Within ωB97X-V, the gas-phase adduct of ReCl₅ with CH₃OH preceding protonolysis to Re(CH₃O)Cl₄ and HCl (triplet) is found to have an overall charge on the first reactant's atoms by Hirshfeld (stockholder) partitioning of -0.24 e and a total spin population on the atoms of the first reactant of 1.99.
the reactant complex of the gas-phase protolysis Ni(acac)2 + HCOOH → Ni(HCOO)(acac) + Hacac (triplet; Hacac: acetylacetone (enol), acac: acetylacetonate) was studied in ωB97X-V, where its overall charge on the first reactant's atoms by Hirshfeld (stockholder) partitioning equals -0.03 e and its total spin population on the atoms of the first reactant equals 1.97.